{"formula": "F at the Σ9 (114)[11̄0] symmetric tilt grain boundary in fcc Cu", "case": "0.92 at/nm² of solute", "xc": "PBEsol", "remark": "the same calculation in r2SCAN missed its lab check; a lower structure may exist", "segregation energy at the most stable site, relative to the most stable site in bulk Cu (negative = bound) [eV]": -0.46}